GaAl₅N₆ (gallium aluminum nitride) (Pm, no. 6) / PET-OMAD-S (machine-learned potential) / θ_D from elastic constants 821.7 K
TiW4 (Fmmm), -1.6% biaxial strain in the (001) plane / DFT (PBE) / density of states within about 0.2 eV of the Fermi energy 0.674 states/eV per atom / elastic strain energy 12.93 meV atom⁻¹ / ⟨σ_∥⟩ (tension positive) -8.277 GPa